Simulation summary

KCuHgCl$_5$ (C2/c)
functional: r²SCAN+U+rVV10
E$_{form}$: -1.1 eV per atom